{"formula": "Pt4Pd5Zn4", "case": "(110)-oriented film, about 14 Å thick (on the ordered crystal's own axes), with Ni for the outermost Pt", "xc": "GGA-PBEsol", "density of states within about 0.2 eV of the Fermi energy [states/eV per atom]": 0.824, "spin polarization near the Fermi level [%]": -28.00}
{"formula": "In2SiS2Se", "sg": "P-1", "case": "sheet, 2 layers", "xc": "rVV10", "harmonic mean of the directional hole effective masses [m_e]": 1.387}
{"formula": "CuAl2-type AgIn2", "case": "Na_In, 1 in 16", "xc": "r2SCAN meta-GGA", "density of states within about 0.4 eV of the Fermi energy [states/eV per atom]": 0.371}
{"formula": "cubic MnAl (manganese aluminum)", "sg": "Pm-3m", "case": "Sn_Mn, 1 in 16", "xc": "GGA-PBEsol", "density of states within about 0.4 eV of the Fermi energy [states/eV per atom]": 0.961, "spin polarization near the Fermi level [%]": -65.92, "maximum local spin moment [μB]": 2.559}